At the r²SCAN level, La3Si6N11 (P4bm) shows a NLO coefficient d$_{powder}$ of 3.69 pm/V, a maximum SHG coefficient d for parallel pump and harmonic polarizations of 4.24 pm/V and a Miller coefficient of 0.053 pm/V.
At the r²SCAN level, Rh$_2$ZrHfSb$_2$ (R3m) shows a NLO coefficient d$_{powder}$ of 44.9 pm/V, a maximum SHG coefficient d for parallel pump and harmonic polarizations of 62.1 pm/V and a Miller coefficient of 0.017 pm/V.
According to r²SCAN, NaDy(SO$_4$)$_2$·H$_2$O (P3$_1$21) has a NLO coefficient d$_{powder}$ of 0.01 pm/V, a maximum SHG coefficient d for parallel pump and harmonic polarizations of 0.01 pm/V and a Miller coefficient of 0.002 pm/V.
At the r²SCAN level, ScSnNbO6 (P42nm) shows a NLO coefficient d$_{powder}$ of 2.63 pm/V, a maximum SHG coefficient d for parallel pump and harmonic polarizations of 3.29 pm/V and a Miller coefficient of 0.047 pm/V.
According to r²SCAN, 4H-SnS$_2$ has a NLO coefficient d$_{powder}$ of 9.35 pm/V, a maximum SHG coefficient d for parallel pump and harmonic polarizations of 11.1 pm/V and a Miller coefficient of 0.052 pm/V.
According to r²SCAN, Cu3TaSe2S2 (Cmm2) has a NLO coefficient d$_{powder}$ of 7.21 pm/V, a maximum SHG coefficient d for parallel pump and harmonic polarizations of 9.67 pm/V and a Miller coefficient of 0.051 pm/V.
According to r²SCAN, Ga2SnO4 (Ama2) has a NLO coefficient d$_{powder}$ of 2.88 pm/V, a maximum SHG coefficient d for parallel pump and harmonic polarizations of 5.28 pm/V and a Miller coefficient of 0.115 pm/V.
According to r²SCAN, GaZnAsS (R3m) has a NLO coefficient d$_{powder}$ of 26.5 pm/V, a maximum SHG coefficient d for parallel pump and harmonic polarizations of 40.9 pm/V and a Miller coefficient of 0.079 pm/V.
According to r²SCAN, Au$_2$CaGeS$_4$ (I222) has a NLO coefficient d$_{powder}$ of 7.39 pm/V, a maximum SHG coefficient d for parallel pump and harmonic polarizations of 10.1 pm/V and a Miller coefficient of 0.051 pm/V.
According to r²SCAN, BaZn$_3$C$_4$O$_{12}$ (R32) has a NLO coefficient d$_{powder}$ of 1.07 pm/V, a maximum SHG coefficient d for parallel pump and harmonic polarizations of 1.54 pm/V and a Miller coefficient of 0.122 pm/V.
At the r²SCAN level, benitoite-type CaKP$_3$O$_9$ shows a NLO coefficient d$_{powder}$ of 0.02 pm/V, a maximum SHG coefficient d for parallel pump and harmonic polarizations of 0.03 pm/V and a Miller coefficient of 0.011 pm/V.
According to r²SCAN, MoCa$_3$N$_4$ (Pmn2$_1$) has a NLO coefficient d$_{powder}$ of 2.84 pm/V, a maximum SHG coefficient d for parallel pump and harmonic polarizations of 4.62 pm/V and a Miller coefficient of 0.046 pm/V.